| formula | symmetry | theory | absorption of a small sphere in water (400 to 700 nm) [μm²/μm³] | absorption of a small sphere in water (700 to 1350 nm) [μm²/μm³] |
|---|---|---|---|---|
| HfZr3P4 | Pm-3m | r2SCAN | 21 | 7.9 |